1. TaAl7 (No. 225), Hg-for-Al substitution (Hg_Al) (next to 10 Al and 2 Ta), substitution level 1/56: BEEF-vdW density of states within about 0.4 eV of the Fermi level 0.606 states/eV per atom
2. WSnS2Te2 (No. 8), As-for-Te substitution (As_Te) (9-fold site), substitution level 1/12: r2SCAN+rVV10 (remark: doubtful: the cells may differ in a second way, such as a distortion that only some of them made, so their differences needn't come from the stated change) density of states within about 0.4 eV of the Fermi level 0.338 states/eV per atom